Computed values

formula	space group	method	remark	enthalpy of formation [eV/atom]
SbAl7As8	Pmm2	SCAN	doubtful: it includes the strain energy of another functional's geometry	-0.42
Y3Pt2Ni3	P-62m	DFT (r2SCAN)	-	-0.76